First-principles data

Formula & Case & Method & Remark & E$_{kin}$ of the projectile at 1.1 fs [eV] & E$_{kin}$ of the projectile at 9.1 fs [eV] & E$_{kin}$ of the projectile at 17 fs [eV] & E$_{kin}$ of the projectile at 24.7 fs [eV] & E$_{kin}$ of the projectile at 33 fs [eV] & E$_{kin}$ of the projectile at 48 fs [eV] \\
\hline
bare Si(100), with buckled dimers (p(2×2)) & one impact of a neutral 25 eV Br atom, incident along the normal, aimed at a point 0.1 Å from the highest Si atom, on a line that passes 0.10 Å from Si at the top and 1.82 Å from Si 1.4 Å below the top, slab at 0 K, depths below the host's highest atom, negative above it & r²SCAN molecular dynamics & one trajectory, not a mean & 25.60 & 26.09 & 27.15 & 27.67 & 15.36 & 5.14 \\